Q: What does r2SCAN meta-GGA give for CuPd4Se8 in F-43m?
A: The real permittivity ε′ at 633 nm is 3.0 and the imaginary part of the dielectric function at 633 nm is 23.

Task: estimate the r2SCAN+rVV10 result for La3YTe6 in P21/c.
Answer: energy offset between the first and second valence bands 0.11 eV

Q: What does r2SCAN meta-GGA give for CeCo9Ge4 in I4/mcm?
A: The average Bader charge of Ce is 1.59 e, the average Bader charge of Co is -0.07 e and the average Bader charge of Ge is -0.24 e.

Task: estimate the r2SCAN meta-GGA result for Ag3Au6Ga in P21/m.
Answer: plasma energy 6.27 eV, r.m.s. Fermi speed 9.67 ×10⁵ m/s, electrical resistivity times electron MFP 12.7 ×10⁻¹⁶ Ω m², minimum plasma frequency 5.82 eV, maximum plasma frequency 6.64 eV and best-axis ρλ 11.4 ×10⁻¹⁶ Ω m²